Calculated properties

Compound; Case; Theory; Ge-O distance at the transition state (a bond that the reaction forms) [Å]; Ge-H distance at the transition state (a bond that the reaction forms) [Å]; Oxygen–hydrogen separation in the transition state for the bond that breaks [Å]; TS bond distance of the Ge–Ge bond cleaved in the reaction [Å]; Lower bound on the magnitude of the TS imaginary frequency [1/cm]
H-terminated Ge(111) (one H per surface Ge atom); etch step (*Ge)GeCl3 + H2O(g) → *GeH + GeCl3(OH)(g) (H2O breaking the last Ge-Ge back bond), supercell cross-section 1.25 nm²; r²SCAN+rVV10; 1.91; 1.95; 1.11; 3.45; 543